Computed values

Task: estimate the r²SCAN result for B22P3S4 [R-3m].
Answer: magnetic moment per atom 0.00 Bohr magnetons per atom

Q: What does r2SCAN+U give for ZrNb₂V₂O₆ [Cmcm]?
A: The magnetic moment per atom is 0.00 Bohr magnetons per atom.

Task: estimate the r²SCAN result for Hf₃B₂O [P3m1].
Answer: magnetic moment per atom 0.00 Bohr magnetons per atom

Q: What does r2SCAN+rVV10 give for AgHgInSe₃ [C222₁]?
A: The magnetic moment per atom is 0.00 Bohr magnetons per atom.